Formula & Symmetry & System & Theory & Remark & Result \\
\hline
orthorhombic iron ditelluride (010) surface & - & 9.2 Å slab & PBEsol & doubtful & mean distance to the nearest neighbour 2.464 Å; distance between the film's outermost nuclei 8.063 Å; shortest distance between two atoms 2.397 Å \\
AlB2-type scandium diboride (11-20) surface & - & 7.8 Å slab & PBEsol & - & mean distance to the nearest neighbour 1.960 Å; distance between the film's outermost nuclei 6.404 Å; shortest distance between two atoms 1.624 Å \\
calcium disilicide (CaSi2) & - & (11-20)-cut slab, thickness of about 12 Å, with substitution of the outermost Ca by Ba & PBEsol & - & mean distance to the nearest neighbour 2.594 Å; height between the outermost atoms 10.62 Å; distance from a replaced site to the nearest atom of the rest of the film 3.266 Å \\
zirconium silicon sulfide (ZrSiS) & P4/nmm & (100) face, 8.8 Å slab & r2SCAN & - & mean distance to the nearest neighbour 2.567 Å; distance between the film's outermost nuclei 7.282 Å; shortest distance between two atoms 2.465 Å \\
Fe3Ni2 (10-11) surface & R-3m & 9.9 Å slab & PBEsol & - & mean distance to the nearest neighbour 2.363 Å; distance between the film's outermost nuclei 8.903 Å; shortest distance between two atoms 2.275 Å \\
Fe & - & (001) film, about 7 Å thick, with Mn for the outermost Fe & PBE & - & mean distance to the nearest neighbour 2.454 Å; height between the outermost atoms 5.674 Å; distance from a replaced site to the nearest atom of the rest of the film 2.484 Å \\
Ta2Ga3 & P4/m & (100) surface, 15.8 Å film & PBEsol & - & mean distance to the nearest neighbour 2.649 Å; distance between the film's outermost nuclei 14.39 Å; shortest distance between two atoms 2.587 Å \\
AlB2N2P & Imm2 & (100) surface, 4.0 Å film & PBEsol & - & mean distance to the nearest neighbour 1.665 Å; distance between the film's outermost nuclei 3.679 Å; shortest distance between two atoms 1.515 Å \\
AgCuAs2S2 (100) surface & Pmn21 & 7.6 Å slab & PBEsol & - & mean distance to the nearest neighbour 2.279 Å; distance between the film's outermost nuclei 5.952 Å; shortest distance between two atoms 2.196 Å \\
1T-titanium diselenide & - & atomically thin sheet, 3-layer & PBE+D3(BJ) & - & mean distance to the nearest neighbour 2.543 Å; height between the outermost atoms 14.99 Å; mean spacing of the layers 5.925 Å \\
CoPd (110) surface & Pmmm & 4.2 Å slab & PBEsol & - & mean distance to the nearest neighbour 2.455 Å; distance between the film's outermost nuclei 2.230 Å; shortest distance between two atoms 2.332 Å \\
ordered In0.5Ga0.5N (110) surface & I-42d & 3.4 Å slab & PBE & - & mean distance to the nearest neighbour 1.908 Å; distance between the film's outermost nuclei 1.930 Å; shortest distance between two atoms 1.859 Å \\